hybrid DFT (HSE06) gives Hf at the Zr position in intermetallic MgZrAu₆ (space group C2/m, #12) (1 of 4 replaced) a substitution energy of 0.11 eV.

optB88-vdW predicts that YRhAl4Ge2 (space group R-3m) (remark: doubtful: it includes the strain energy of another functional's geometry) has an E_form of -0.63 eV per atom.

DFT (r2SCAN) gives the (10-10) surface of Sc6WSb2 (space group P-62m) (6.5 Å film) an electron work function of 3.18 eV.

HISS predicts that intermetallic CrPt₅ (space group Cmmm, #65) has an average DOS within approximately ±0.2 eV of the Fermi level of 0.405 states/eV per atom, a spin polarisation in the vicinity of the Fermi level of 14.82 % and a maximum local spin moment of 3.430 μB.